DFT results

When a Cl atom (in Cl4W; bonded to W; Cl-W 2.25 Å; one of 2 alike) of the adsorbed product of the step O-H* + WCl5 → O-WCl4* + HCl on (101) face of alpha-cristobalite SiO2 carrying 4.9 hydroxyls per square nanometre as single silanols (at a coverage of 0.61/nm²) is calculated with r2SCAN ΔSCF on r2SCAN+rVV10 geometries (remark: not checked against measurements; the product may have lower forms; less sure, as electrons probably drifted into a level that the hole pulls down), the Cl 2p3/2 core-level shift (CLS) from the line of Cl bound to H in gas-phase HCl is -1.76 eV and the Cl 2p3/2 BE shift due to final-state effects, referenced to Cl bound to H in HCl vapor is -2.43 eV.